With MACE-MPA-0 (machine-learned potential), we obtain for CsCuTlBi in No. 160 a K_0 of 18 GPa. Calculations on MgZrSe2 in No. 194 with DFT-PBEsol yield a K_0 of 90 GPa. Calculations on Sc2FeAl4Ga2 in No. 139 (lattice fixed to that of Sc2FeAl4Si2) with DFT-HSE06 yield a K_0 of 114 GPa. With PET-OMat-S (machine-learned potential), we obtain for TaNbPd3 in P4mm a K_0 of 188 GPa. Calculations on Al3VO7 in R3m with PET-MAD-S 1.6 (machine-learned potential) yield a K_0 of 162 GPa. With DFT-PBEsol, we obtain for Pt5AlGe in No. 123 a K_0 of 227 GPa. Calculations on Pb3SnSe4 in No. 65 with MACE-MPA-0 (machine-learned potential) yield a K_0 of 44 GPa. Calculations on NiCo6Al in P4/mmm with DFT-r2SCAN yield a K_0 of 181 GPa. With PET-OMat-S (machine-learned potential), we obtain for Co6BPb2 in P-62m a K_0 of 100 GPa. Calculations on LaLi5 in F-43m with DFT-HSE06 yield a K_0 of 18 GPa. Calculations on Fe3Co4Pd in No. 6 with PET-OMat-S (machine-learned potential) yield a K_0 of 180 GPa. Calculations on UIn3 in Pm-3m with rVV10 (remark: not the ground state) yield a K_0 of 63 GPa.